DFT results

crystal  symmetry  system  method  remark  result
h-boron nitride  -  point defect V_N, at the measured lattice, charge 0, spin 1/2, about Cs symmetry, nucleus: N with 3 B at 1.44 to 1.45 Å, 3.12 Å from the atom with the most spin  r2SCAN on HSE06 geometries  in a test radical the isotropic part was over 25% off the all-electron value  isotropic ¹⁴N hyperfine coupling a 3.91 MHz; axial ¹⁴N hyperfine coupling b (A∥ = a + 2b) 0.87 MHz
β-silicon nitride  P63/m  point defect C_i, charge -1, spin 1/2, about Cs symmetry, nucleus: N with 3 Si at 1.73 to 1.74 Å, 3.47 Å from the atom with the most spin, mean of 2 alike  PBEsol on HSE06 geometries  -  isotropic ¹⁴N hyperfine coupling a 3.11 MHz; axial ¹⁴N hyperfine coupling b (A∥ = a + 2b) 0.39 MHz; quadrupole coupling eQVzz/h of ¹⁴N -2.13 MHz; net spin on the atom (in its Voronoi cell) 0.008 electrons
sinoite (disilicon dinitride oxide)  -  V_O–C_N pair, charge 0, spin 1/2, about C1 symmetry, nucleus: N with 3 Si at 1.72 to 1.73 Å, 2.8 Å from the atom with the most spin  HSE06  -  isotropic ¹⁴N hyperfine coupling a 7.84 MHz; axial ¹⁴N hyperfine coupling b (A∥ = a + 2b) 1.88 MHz; quadrupole coupling eQVzz/h of ¹⁴N -2.12 MHz; field-gradient asymmetry η 0.08; net spin on the atom (in its Voronoi cell) 0.034 electrons; net s spin on the atom (in its PAW sphere) 0.003 electrons
tetragonal rutile tin dioxide  -  point defect N_O, charge +2, spin 1/2, about C1 symmetry, nucleus: N with 1 O at 1.40 Å and 2 Sn at 2.06 to 2.25 Å, part of the defect and with the most spin  HSE06  this charge is never the stable one  isotropic ¹⁴N hyperfine coupling a 43.8 MHz; axial ¹⁴N hyperfine coupling b (A∥ = a + 2b) 41.3 MHz; quadrupole coupling eQVzz/h of ¹⁴N -5.10 MHz; field-gradient asymmetry η 0.80; net spin on the atom (in its Voronoi cell) 0.797 electrons; net s spin on the atom (in its PAW sphere) 0.026 electrons
monoclinic zirconia  P21/c  H_i–N_O pair, charge +1, spin 1/2, on the O site with 3 Zr at a mean 2.09 Å, about C1 symmetry, nucleus: N with 1 H at 1.03 Å and 3 Zr at 2.21 to 2.37 Å, part of the defect and with the most spin  DD-PBE0 on HSE06 geometries  this charge is never the stable one  isotropic ¹⁴N hyperfine coupling a 22.4 MHz; axial ¹⁴N hyperfine coupling b (A∥ = a + 2b) 37.6 MHz; quadrupole coupling eQVzz/h of ¹⁴N 4.76 MHz; net spin on the atom (in its Voronoi cell) 0.735 electrons
MgO  Fm-3m  N on O's site, charge +1, spin 1, about D3d symmetry, nucleus: N with 6 Mg at 2.22 Å, part of the defect and with the most spin  PBEsol on HSE06 geometries  -  isotropic ¹⁴N hyperfine coupling a 9.74 MHz; axial ¹⁴N hyperfine coupling b (A∥ = a + 2b) -15.3 MHz; quadrupole coupling eQVzz/h of ¹⁴N -5.91 MHz; net spin on the atom (in its Voronoi cell) 1.283 electrons
α-quartz silica  P3221  N_O–Ga_Si pair, charge 0, spin 1, about C1 symmetry, nucleus: N with 1 Si at 1.77 Å and 1 Ga at 2.00 Å, part of the defect and with the most spin  r2SCAN on HSE06 geometries  in a test radical the isotropic part was over 25% off the all-electron value  isotropic ¹⁴N hyperfine coupling a 50.7 MHz; axial ¹⁴N hyperfine coupling b (A∥ = a + 2b) -21.8 MHz
gallium nitride  -  V_Ga–Sn_Ga pair, charge -1, spin 1/2, about C1 symmetry, nucleus: N with 4 Ga at 1.94 to 1.96 Å, 2.97 Å from the atom with the most spin, the higher in isotropic coupling's size of 2 such  r2SCAN on HSE06 geometries  in a test radical the isotropic part was over 25% off the all-electron value  isotropic ¹⁴N hyperfine coupling a 5.69 MHz; axial ¹⁴N hyperfine coupling b (A∥ = a + 2b) 2.29 MHz